Simulation summary

Ce3ZrO8 (P4/mmm), (102) surface
functional: r2SCAN
E<sub>surf</sub>: 0.81 J m-2

chalcopyrite CuInS2 (I-42d), (111) surface
functional: r2SCAN
remark: may be polar
E<sub>surf</sub>: 0.63 J m-2

ScZr5N4 (C2/m), (11-1) surface
functional: r2SCAN
E<sub>surf</sub>: 1.98 J m-2

Sc<sub>3</sub>CuGe<sub>3</sub> (C2/m), (001) slab
functional: r2SCAN
E<sub>surf</sub>: 1.23 J m-2

PdPtB (Fdd2), (110) slab
functional: r2SCAN
E<sub>surf</sub>: 1.40 J m-2

Mo<sub>2</sub>BeB (Amm2), (001) slab
functional: r2SCAN
E<sub>surf</sub>: 3.03 J m-2

monoclinic Cr<sub>3</sub>Te<sub>4</sub>, (100) slab
functional: r2SCAN
E<sub>surf</sub>: 0.25 J m-2

PbZn<sub>2</sub>SiN<sub>4</sub> (Pmn2<sub>1</sub>), (100) slab
functional: r2SCAN
remark: may be polar
E<sub>surf</sub>: 1.30 J m-2

CuPt-ordered InGaP2 (R3m), (01-15) surface
functional: r2SCAN
remark: may be polar
E<sub>surf</sub>: 1.00 J m-2

stannite Ag<sub>2</sub>CdGeSe<sub>4</sub>, (001) slab
functional: r2SCAN
remark: may be polar
E<sub>surf</sub>: 0.89 J m-2

BeCdGe2Sb4 (I-4), (121) surface
functional: r2SCAN
E<sub>surf</sub>: 0.55 J m-2

MnAl2O4 (Imma), (110) surface
functional: r2SCAN
E<sub>surf</sub>: 1.15 J m-2

chalcopyrite magnesium germanium arsenide, (100) slab
functional: r²SCAN+rVV10
E<sub>surf</sub>: 0.90 J m-2

ordered GeTe<sub>0.25</sub>Se<sub>0.75</sub> (R3m), (10-11) slab
functional: r²SCAN+rVV10
remark: may be polar
E<sub>surf</sub>: 0.35 J m-2

zincblende zinc telluride, (110) slab
functional: r2SCAN
E<sub>surf</sub>: 0.32 J m-2
observed: surface energy = 0.56 J/m² ((110) face, fracture energy, fracture experiments)

CaCd<sub>2</sub>Sb<sub>2</sub> (P-3m1), (0001) slab
functional: r2SCAN
E<sub>surf</sub>: 0.41 J m-2

Au2InTe3 (Cc), (110) surface
functional: r²SCAN+rVV10
E<sub>surf</sub>: 0.37 J m-2

Sc2O (Fd-3m), (111) surface
functional: r2SCAN
E<sub>surf</sub>: 1.24 J m-2

Cu<sub>6</sub>TaNbS<sub>8</sub> (P-4m2), (110) slab
functional: r2SCAN
E<sub>surf</sub>: 0.49 J m-2

NiCu<sub>3</sub> (Cmmm), (001) slab
functional: r2SCAN
E<sub>surf</sub>: 1.59 J m-2

LaTiTaO<sub>6</sub> (Pna2<sub>1</sub>), (110) slab
functional: r2SCAN
E<sub>surf</sub>: 1.23 J m-2

Zn3Mn3(AsO4)4 (P21/c), (001) surface
functional: r²SCAN+U
E<sub>surf</sub>: 0.60 J m-2

ordered Cd<sub>0.75</sub>Zn<sub>0.25</sub>O (Pmn2<sub>1</sub>), (010) slab
functional: r2SCAN
E<sub>surf</sub>: 0.92 J m-2

Ba2Bi3 (Immm), (101) surface
functional: r²SCAN+rVV10
E<sub>surf</sub>: 0.54 J m-2